Compound  Space group  System  Theory  Remark  Result
LaIrAl3 (100) surface  I4mm, No. 107  6.4 Å film  HSE  doubtful: it includes the strain energy of another functional's geometry  surface energy 1.41 J/m2
InAl2N2P  Cm, No. 8  substitutional As on the N site (As_N) (site 3 of 4), 1 in 12  HSE  doubtful: it includes the strain energy of another functional's geometry  substitution energy 1.41 eV
ZrPd6Bi  P4/mmm, No. 123  substitutional Cd on the Bi site (Cd_Bi), 1 in 4  HSE  -  substitution energy -0.99 eV
γ-TiAl  P4/mmm  Cu substituting for Ti, 1 in 16  GGA-PBEsol  -  substitution energy 0.75 eV
Ti6ZnBi  Pm-3, No. 200  substitutional Sb on the Bi site (Sb_Bi), 1 in 4  r2SCAN+SOC  -  substitution energy -1.28 eV
In3AlSb4  I-42m, No. 121  substitutional Ga on the In site (Ga_In) (site 2 of 2), 1 in 12  N12  doubtful: it includes the strain energy of another functional's geometry  substitution energy -0.13 eV
Pd7Ag2 (11-20) surface  P-31m, No. 162  9.6 Å film  HSE  -  work function 4.85 eV
Ta4AlSi (100) surface  I422, No. 97  6.2 Å film  HSE  -  density of states within about 0.2 eV of the Fermi level 0.902 states/eV per atom
silicon(IV) oxide  P1, No. 1  substitutional Nb on the Si site (Nb_Si) (site 2 of 4), 25% Nb  r²SCAN  doubtful: differences from other cells or methods may come from unequal k-meshes, smearings or other settings  largest spin moment on one atom 0.670 μB
Mn3Rh2Se8  C2/m, No. 12  substitutional Mo on the Mn site (Mo_Mn) (site 1 of 2), 1 in 6  r²SCAN  not the ground state  lattice constant a 12.62 Å; lattice constant b 7.314 Å; lattice constant c 6.463 Å; mean distance from the doped site to its 6 nearest neighbours 2.615 Å; change in volume per atom -0.699 %
RuIr5 (110) surface  P4/mmm, No. 123  7.6 Å film  r²SCAN  -  work function 5.51 eV
BaBi2O6  P-31m  (10-11) surface, 3.7 Å film  r2SCAN+rVV10  -  electron affinity 5.11 eV
HfV2Ga4  I4/mmm  (101) surface, 8.0 Å film  vdW-DF3-opt1  -  work function 4.76 eV
gallium(III) antimonide (001) surface  P4_2/mnm, No. 136  6.5 Å film  r²SCAN  -  surface energy 0.49 J/m2
Ga2SnI6  R3, No. 146  2D sheet, 1 layer  HSE06+D3  -  mean distance to the nearest neighbour 2.636 Å; height between the outermost atoms 4.268 Å; lattice constant a 7.497 Å
HfCu4Al  F-43m, No. 216  neutral Cu-on-Hf antisite defect (Cu_Hf), 48-atom cell, from the pure elements  r2SCAN+SOC  doubtful: it includes the strain energy of another functional's geometry  formation energy 0.37 eV
K2Li2SeTe  P4mm, No. 99  substitutional Bi on the Te site (Bi_Te), 1 in 4  PBEsol+SOC  doubtful  net spin moment of the cell 0.096 μB; largest spin moment on one atom 0.027 μB
Ba2MgAu6Si  R-3m  (11-20) surface, 10.1 Å film  PET-OMAD-S (machine-learned potential)  -  surface energy 0.65 J/m2
Sc2Cu3Ga  R-3m, No. 166  substitutional Li on the Ga site (Li_Ga), 1 in 4  r²SCAN  -  substitution energy 1.59 eV
AlGa3P4S12Se4  P1, No. 1  -  PET-MAD-S 1.6+D3(BJ) (machine-learned potential)  -  transverse speed of sound in a polycrystal 2.406 km/s; elastic Debye temperature 278.7 K
PdPtGe (100) surface  P4/nmm, No. 129  3.8 Å film  r2SCAN+SOC  -  work function 4.87 eV
Ru2CoPtAl4  Cmmm, No. 65  neutral Ru-on-Pt antisite defect (Ru_Pt), 32-atom cell  GGA-PBEsol  -  density of states within about 0.4 eV of the Fermi level 0.515 states/eV per atom; net spin moment of the cell 0.000 μB; largest spin moment on one atom 0.000 μB
CaPdAuAg  I-4m2, No. 119  substitutional Cu on the Au site (Cu_Au), 1 in 8  GGA-PBEsol  -  density of states within about 0.4 eV of the Fermi level 0.273 states/eV per atom
Mg2PdSn2 (101) surface  I4_1/amd, No. 141  9.1 Å film  sX-LDA  -  density of states within about 0.2 eV of the Fermi level 0.179 states/eV per atom
CsAu2F7  C2/c  (001) surface, 12.6 Å film  HISS+SOC  doubtful: it includes the strain energy of another functional's geometry  surface energy 0.08 J/m2
Au2Ga2Sn  P6_3/mmc, No. 194  substitutional Si on the Ga site (Si_Ga), 1 in 12  HSE  doubtful: it includes the strain energy of another functional's geometry  substitution energy 0.78 eV
Rb2AgLiTe2  P-4m2, No. 115  -  GGA-PBEsol  -  volume 31.4 Å³/atom
orthorhombic CsO4I  Pnma  (001) surface, 21.6 Å film  r²SCAN  -  surface energy 0.12 J/m2
Zn4SnSiGe2P8  Cm, No. 8  -  r²SCAN  -  formation energy -0.21 eV/atom
Al2GeSiO7  Cc, No. 9  neutral vacant O site (Va_O) (site 4 of 7), 44-atom cell  DD-r2SCANH  -  theoretical widest gap near the Fermi level 7.144 eV; theoretical gap between filled and empty levels 7.144 eV
MgTaRuIr  F-43m, No. 216  neutral Ir-on-Ru antisite defect (Ir_Ru), 32-atom cell  HSE  -  theoretical widest gap near the Fermi level 0.323 eV; theoretical gap between filled and empty levels 0.000 eV
Cs2SnBrI3 (100) surface  Immm, No. 71  5.8 Å film  r2SCAN+D3(BJ)  -  theoretical smallest direct gap 1.962 eV